KRhSnBr6 (P1); vdW-DF-cx; theoretical density 4.71 g/cm³
full-Heusler Ni2HfSn (Fm-3m); PBE; theoretical density 11.08 g/cm³; ΔE vs. competing phases 51 meV/atom; cohesion energy 5.25 eV/atom; density of states at the Fermi energy 0.52 per eV per atom [expt.: density 11.35 g/cm³ (AlCu2Mn type, powder, X-ray density)]
TiHCl (R-3m); r2SCAN+rVV10; theoretical density 3.59 g/cm³; ΔE vs. competing phases 58 meV/atom; cohesion energy 4.02 eV/atom; density of states at the Fermi energy 0.42 per eV per atom
Cu2GeMnSe4 (No. 31); r²SCAN; theoretical density 5.30 g/cm³; ΔE vs. competing phases 12 meV/atom; cohesion energy 3.58 eV/atom [expt.: density 5.27 g/cm³ (orthorhombic, experimental density)]
GaH4Na (No. 88); r²SCAN; theoretical density 2.29 g/cm³; ΔE vs. competing phases 9 meV/atom; cohesion energy 2.37 eV/atom
Cl2CuNa (No. 122); PBE; theoretical density 2.66 g/cm³; cohesion energy 2.96 eV/atom
Na3FeSnS5 (C222); r²SCAN; theoretical density 2.62 g/cm³; ΔE vs. competing phases 113 meV/atom; cohesion energy 3.46 eV/atom
SrCu2ThS4 (Pc); r²SCAN; theoretical density 5.83 g/cm³; ΔE vs. competing phases 23 meV/atom; cohesion energy 4.98 eV/atom